Calculated properties

Ti2V4CN5 (P3m1), on the lattice of Ti2W4CN5 / TM / total magnetic moment per atom: 0.18 μB/atom
Mo2AlRh (I4/mmm) / hybrid DFT (HSE06) / volume: 14.5 Å3/atom
ordered Zn0.25Mg0.75S0.75Se0.25 (R3m), +0.5% biaxial strain in the (11-20) plane / sX-LDA / theoretical VBM–CBM gap: 2.79 eV
W2SeO5 (I4/mmm) / PET-OMAD-S (machine-learned potential) / incompressibility: 196 GPa
Ba2ZrSnO6 (Fm-3m) / hybrid DFT (HSE06) / heat of formation: -2.86 eV per atom
Cu4As (I4/m), -1.2% uniaxial strain along [110] / r2SCAN+D3(BJ) / theoretical VBM–CBM gap: 0.00 eV
KBe2BO3F2 (R32) / DFT (r2SCAN) / frequency of the lowest Γ-point optical mode (negative values denote imaginary frequencies): 81.29 cm-1 / ⟨ε_∞⟩: 2.147 / polarization-averaged long-wavelength refractive index: 1.465 / birefringence Δn (n_e − n_o): -0.081; vs experimental value: refractive index 1.401 (single crystal, at 589.3 nm, along c), size of the birefringence 0.08 (single crystal, at 200 nm)
BaAuSn (P63/mmc), +0.75% biaxial strain in the (11-20) plane / DFT (r2SCAN) (remark: without LO-TO splitting) / highest phonon wavenumber at q = 0 (without LO–TO splitting): 150 cm-1
ordered FeAl0.75Ga0.25Ge (I4mm) / PET-OMat-S (machine-learned potential) / volume: 14.5 Å3/atom
CuZr2N (R-3m) / PET-OMat-S (machine-learned potential) / frequency of the lowest Γ-point optical mode (negative values denote imaginary frequencies): 116.3 cm-1
CuGaTeS (Cc) / hybrid DFT (HSE06) / mass per unit volume: 5.299 g cm⁻³ / mean nearest-neighbour (NN) spacing: 2.394 Å / a-axis length: 8.081 Å / unit-cell parameter b: 8.085 Å / c: 6.854 Å / conventional-cell β: 124.9 degrees
InPS4 (I-4), +1.5% uniaxial strain along [001] / DFT (r2SCAN) / energy relative to the unstrained structure: 0.273 meV per atom / stress along the uniaxial loading direction (positive for tension): 0.230 GPa